Simulation summary

We ran r²SCAN on the B_Mg-B_Mg associate in rock-salt magnesia (charge 0, C2 symmetry) (remark: the structure may be metastable in r2SCAN) and found that its shortest B–O bond length at the defect is 1.492 Å, its 2nd-shortest B-O bond distance at the defect site is 1.493 Å and its net spin magnetic moment is 0 μB.
We ran RPBE at r2SCAN's lattice on B_i in monoclinic hafnia in No. 14 (charge -1, C1 symmetry) and found that its boron–oxygen bond distance in the defect center is 1.416 Å.
We ran r2SCAN+rVV10 on a B atom (bonded to 3 O) of gaseous triethoxyborane (B(OEt)3) (isolated molecule) and found that its internuclear distance of the boron-oxygen bond is 1.37 Å.
When the B_C-O_i associate in 4H-silicon carbide in No. 186 (4H polytype, charge +1, Cs symmetry) is calculated with HSE06 at r2SCAN's lattice, the boron–oxygen bond distance in the defect center is 1.377 Å.
We ran HSE06 at r2SCAN's lattice on B_Si in sinoite (disilicon dinitride oxide) (charge -1, C1 symmetry) and found that its boron–oxygen bond distance in the defect center is 1.484 Å.